First-principles data

We ran r²SCAN on an In atom (bonded to 4 O; to 5 O without the defect; 3.76 Å from the defect) at an O vacancy (charge +2; the missing O was bonded to 1 In, 1 Ga and 1 Zn; nearest metals In at 2.2 Å, Zn at 2.2 Å, Ga at 2.8 Å, Zn at 3.1 Å and In at 3.5 Å) in reduced-density amorphous InGaZnO₄ (ρ = 5.24 g cm⁻³) (remark: not checked against measurements; a learned potential made the glass; includes a lasting rearrangement of the glass; without the cell's charged background, about 0.2 eV higher per unit of positive charge; with the core hole its sign may differ) and found that its initial-state In 1s binding-energy shift (relative to its element's mean in the defect-free film) is 0.19 eV and its initial-state In 1s binding-energy shift (relative to the same atom without the defect) is 0.16 eV.